Calculated properties

- Pd4AgZn5 (space group P4/mmm): GGA-PBEsol electronic density of states near the Fermi level (within about 0.4 eV) 0.266 states/eV per atom
- Ag3O (space group P-31m): r2SCAN+D4 electronic density of states near the Fermi level (within about 0.4 eV) 0.163 states/eV per atom
- ordered IrIn0.2Ga0.8(1 1 0) slab (space group P4/mmm), 8.5 Å film: HISS electron work function 5.11 eV
- ErCo2Ge2 (space group I4/mmm): r2SCAN meta-GGA (remark: doubtful: it includes the strain energy of another functional's geometry) E_f -0.54 eV per atom
- AsCs2Cu (space group Cmcm): GGA-PBEsol electron effective mass m* 0.40 m_0
- AgBO4Zn2(1 0 0) slab (space group I-42m), 11.8 Å film: HSE03 CBM depth below vacuum 5.33 eV
- Ni2Ti3W (space group P4/mmm): HSE06 hybrid DFT (remark: doubtful: it includes the strain energy of another functional's geometry) E_f -0.19 eV per atom
- CoCuScSn (space group F-43m), neutral cobalt on the scandium site, 32-atom cell, from the pure elements: SevenNet-0 (machine-learned potential) E_f 2.38 eV
- O6Sb2Zn3 (space group P21/c): r2SCAN meta-GGA computed band-gap energy 3.50 eV
- double perovskite CoLa2O6Pt, neutral oxygen vacancy defect (site 2 of 3), 40-atom cell: r2SCAN meta-GGA total magnetic moment per cell 12 μB, highest spin moment of any atom 2.550 μB
- Ir2PdSi2 (space group P4/mbm): HSEsol+SOC computed band-gap energy 0.00 eV
- CdCs2F6K (space group C2/m), neutral cadmium interstitial, 30-atom cell: DFT-LDA electronic density of states near the Fermi level (within about 0.4 eV) 0.382 states/eV per atom
- F4KMoNaO2(1 0 0) slab (space group P4/nmm), 12.0 Å film: BEEF-vdW (remark: doubtful: the cells may differ in a second way, such as a distortion that only some of them made, so their differences needn't come from the stated change) CBM depth below vacuum 4.30 eV
- ordered Hf0.8Ti0.2N(1 1 0) slab (space group I4/m), 19.9 Å film: HSE06 hybrid DFT electronic density of states near the Fermi level (within about 0.2 eV) 0.334 states/eV per atom
- Ir3Zr5 (space group P63/mcm): HSE06 hybrid DFT electronic density of states near the Fermi level (within about 0.4 eV) 0.696 states/eV per atom
- Cu2Pt9Ta (space group P4/mmm), niobium at the tantalum position, 1 in 4: r2SCAN meta-GGA a 3.913 Å, c 11.62 Å, avg. dopant–NN distance (12 neighbors) 2.768 Å, lattice volume change on a per-atom basis 0.005 %